Simulation summary

Compound & System & Theory & Remark & Result \\
\hline
free-standing (112) slab of tetragonal (P42/nmc) HfO$_2$ with 8 cation layers & indexing cell 3.6 Å × 3.6 Å × 5.2 Å, NH$_3$ uptake of 1 per 36 Å² per side & PBEsol on r²SCAN+rVV10 geometries & not checked against measurements; it may have no barrier to the lower form; only metastable & γ$_{surf}$ (mean of both faces, relative to the crystal and free NH3 at 0 K) 0.95 J/m^2; E$_{rel}$ w.r.t. monoclinic P21/c bulk and NH$_3$(g) at 0 K 404.2 meV per cation; ΔE per adsorbed NH$_3$ with respect to the clean film (negative when adsorption is favored) -1.712 eV \\
a free-standing (101) film of 4 cation layers cut from anatase (I41/amd) TiO2 & at +2% biaxial strain, bare & LDA on r²SCAN+rVV10 geometries & not checked against measurements & γ$_{surf}$ (mean of both faces, relative to the equally strained crystal) 0.83 J/m^2; absolute value of the vacuum-level discontinuity across the film 0.00 eV \\
free-standing (011) slab of polar orthorhombic (Pca21) Hf$_{0.5}$Zr$_{0.5}$O$_2$ with 8 cation layers & polar axis c, Hf and Zr in alternate planes, with 1 × (O replaced by N on the positive face and H⁺ added on the negative face) per 37 Å² cell & one-shot HSE06 on r²SCAN+rVV10 orbitals and geometries & not checked against measurements & γ$_{surf}$ (mean of both faces, relative to the crystal and free NH3 and H2O at 0 K) 1.74 J/m^2; ΔE vs. bulk m-phase (P21/c) and free NH$_3$ and H$_2$O at 0 K 574.5 meV per cation; bulk energy of the parent phase with respect to monoclinic P21/c bulk 66.1 meV per cation \\
unsupported 8-cation-layer ZrO$_2$ (111) slab cleaved from the monoclinic P21/c phase & with 4 adsorbed H$_2$O per face in a 49 Å² surface unit cell & r²SCAN on r²SCAN+rVV10 geometries & the same calculation in r2SCAN+rVV10 missed its lab check & γ$_{surf}$ (mean of both faces, relative to the crystal and free H2O at 0 K) -0.19 J/m^2; ΔE per adsorbed H$_2$O with respect to the clean film (negative when adsorption is favored) -1.183 eV \\